Ru3Cu2 [R-3m, rhombohedral] / HSE / ΔHf 0.29 eV per atom
V7Ag [Im-3m, cubic] / BEEF-vdW / cell volume per atom 14.0 A^3/atom
CoRuAs [F-43m, cubic] / MS-B86bl (remark: doubtful) / magnetic moment per atom 0.00 Bohr magnetons per atom
TaNiTe5 [Cmcm, orthorhombic] / HSE / calculated Eg 0.00 eV
YCoGa5 [P4/mmm, tetragonal], at the lattice parameters of UCoGa5 / BEEF-vdW / DOS near EF (about ±0.2 eV) 0.311 states/eV per atom
VAl2 [I4/mmm, tetragonal] / HSE (remark: not the ground state) / cell volume per atom 14.8 A^3/atom
Ca2AuO2Cl [R-3m], +2% biaxial strain in the (0001) plane, other dimensions held / r²SCAN / conduction-band effective mass 0.60 m_e
ferrous metasilicate [Pmma, orthorhombic] / PBEsol+DMFT / largest long-lived d-shell local moment in the paramagnetic state 3.850 Bohr magnetons / largest equal-time local magnetic moment of any d shell 3.869 Bohr magnetons
In3AlNP3 [P3m1, trigonal] / MACE-MPA-0 (machine-learned potential) / cell volume per atom 22.0 A^3/atom
Rb3VTe4 [I-43m, cubic] / DFT-LDA / min. optical phonon freq. at Γ (imag. as negative) 37.29 cm⁻¹
FeAu2Ag6 [C2/m] / GGA-PBEsol / cell volume per atom 16.2 A^3/atom
LaCdPS [R-3m, rhombohedral], shear strain of +3.6% between the [0001] and [1-100] directions / HSE / calculated minimum direct band gap 1.250 eV
hcp krypton, under 1.5 GPa pressure / BEEF-vdW / isotropic shear modulus μ (Hill approximation) 4.12 GPa / E_Hill 11.02 GPa / elastic stiffness c11 17.35 GPa / elastic stiffness c12 9.60 GPa / elastic stiffness c13 6.92 GPa
Fe3Ir4 [I4/mmm] / GGA-PBEsol / spin polarisation in the vicinity of the Fermi level -7.99 % / largest on-site spin moment 2.221 Bohr magnetons
NbAg [P4/mmm, tetragonal] / LAK / cell volume per atom 18.6 A^3/atom
RuCo2GeSi2 [Amm2, orthorhombic], -1% uniaxial deformation along [001] / HSE / DOS near EF (about ±0.2 eV) 0.197 states/eV per atom / spin polarisation in the vicinity of the Fermi level 23.30 % / largest on-site spin moment 1.233 Bohr magnetons